Simulation summary

- InAl3As3Bi [Amm2]: r2SCAN average electron effective mass 0.08 m₀
- Ba4SbAsBr2 [I-4m2]: r2SCAN average electron effective mass 0.38 m₀
- InGa4N5 [Cm]: r²SCAN+rVV10 average electron effective mass 0.13 m₀
- Cu2CdSiS4 [I-42m]: WC average electron effective mass 0.17 m₀
- NaLiZnSe2 [P3m1]: PBEsol average electron effective mass 0.13 m₀
- ZnAlInS2Te2 [C2]: WC (remark: doubtful) average electron effective mass 0.23 m₀
- NaCrTe2 [P-3m1]: MGGAC average electron effective mass 0.67 m₀
- C8H7ClO2Ru [P-1], +1% biaxial strain in the (001) plane: HSE06+D3(BJ) average electron effective mass 3.15 m₀
- AlInTeS5 [P1]: HSE06 average electron effective mass 0.80 m₀
- K2AgAuO2 [C2/m]: r²SCAN+D3(BJ) average electron effective mass 0.91 m₀
- wurtzite ZnTe [P63mc], -1.6% (10-10) biaxial strain: TASK average electron effective mass 0.22 m₀ [lab value: unstrained ZnTe (phase not stated): electron mass 0.122 m_e (3.5 K, cyclotron resonance)]
- Pb3GeS3Se [R3m]: r2SCAN average electron effective mass 0.19 m₀